{"compound": "B3 hafnium nitride", "method": "GGA-PBE", "remark": "doubtful: it includes the strain energy of another functional's geometry", "energy relative to the P63/mmc structure [meV/atom]": 244.3}
{"compound": "boron nitride", "space_group": "F4̄3m", "method": "LDA (VWN)", "remark": "doubtful: it includes the strain energy of another functional's geometry", "energy relative to the P63/mmc structure [meV/atom]": -63.75}